The (10-10) surface of BaGa(BO3)F2 [P63/m] was studied in r²SCAN, where its γ<sub>surf</sub> equals 0.91 J/m^2.
Within r²SCAN+rVV10, the ZrSn<sub>2</sub>Se<sub>4</sub> (010) surface [Pbam] is found to have a γ<sub>surf</sub> of 0.20 J/m^2.
the Co<sub>2</sub>Sn<sub>13</sub> (20-1) surface [P-1] (no spin) was studied in r²SCAN, where its γ<sub>surf</sub> equals 0.56 J/m^2.
Within r²SCAN+rVV10, the Ag<sub>8</sub>Hg<sub>3</sub>Sn<sub>4</sub>NbSe<sub>16</sub> (-122) surface [P1] is found to have a γ<sub>surf</sub> of 0.32 J/m^2.
Within r²SCAN+rVV10, the BiSbTeSe<sub>2</sub> (01-18) surface [R3m] is found to have a γ<sub>surf</sub> of 0.38 J/m^2.
Within RPBE, the (01-2) surface of Cu17Ag23 [P1] is found to have a γ<sub>surf</sub> of 0.75 J/m^2.
Within r²SCAN, the (001) surface of Cu2ZnSiTe2S2 [C2] is found to have a γ<sub>surf</sub> of 0.49 J/m^2.
Within r²SCAN, the MnGa<sub>2</sub> (100) surface [P-1] is found to have a γ<sub>surf</sub> of 0.97 J/m^2.
the NiRhSn<sub>4</sub> (112) surface [P4/mmm] (no spin) was studied in r²SCAN, where its γ<sub>surf</sub> equals 0.85 J/m^2.
the Nb<sub>3</sub>C<sub>2</sub> (01-18) surface [R-3m] was studied in r²SCAN, where its γ<sub>surf</sub> equals 2.34 J/m^2.
The (100) surface of KCa7(O2)8 [P1] was studied in r²SCAN, where its γ<sub>surf</sub> equals 0.44 J/m^2.
Within r²SCAN, the (100) surface of Fe5Ga2Si [C2/m] is found to have a γ<sub>surf</sub> of 1.55 J/m^2.